DFT results

According to DFT-r2SCAN, Al2AuLaNi (P4/nmm, #129) has a hyperbolic window width of 0.00 eV and a mean imaginary dielectric constant ε₂ due to interband transitions at wavelengths of 800 to 2500 nm of 36.

At the DFT-r2SCAN level, LaCu10In (Pmmm) shows a hyperbolic window width of 0.00 eV and a mean imaginary dielectric constant ε₂ due to interband transitions at wavelengths of 800 to 2500 nm of 54.